{"compound": "h-boron nitride", "system": "N_{B}-Al_{B} associate, at the measured lattice, charge +1, spin 1/2, about C1 symmetry, nucleus: B with 3 N at 1.43 to 1.47 Å, 2.48 Å from the atom with the most spin", "method": "HSE06", "quadrupole coupling eQVzz/h of ¹¹B [MHz]": 3.46, "field-gradient asymmetry η": 0.33, "net spin on the atom (in its Voronoi cell) [electrons]": 0.011, "net p spin on the atom (in its PAW sphere) [electrons]": 0.003}
{"compound": "wurtzite AlN", "space_group": "P63mc", "system": "B on Al's site next to interstitial N, charge 0, spin 1/2, about Cs symmetry, nucleus: B with 4 N at 1.51 to 1.64 Å, part of the defect, 1.51 Å from the atom with the most spin", "method": "HSE06", "quadrupole coupling eQVzz/h of ¹¹B [MHz]": -0.46, "field-gradient asymmetry η": 0.27, "net spin on the atom (in its Voronoi cell) [electrons]": -0.002, "net s spin on the atom (in its PAW sphere) [electrons]": -0.004, "net p spin on the atom (in its PAW sphere) [electrons]": -0.013}